Computed values

- Br2 Co1 F1 Rb1 (P2_1/m, #11): r2SCAN+U+rVV10 energy above the convex hull 67 meV per atom, mass density 4.36 g/cm³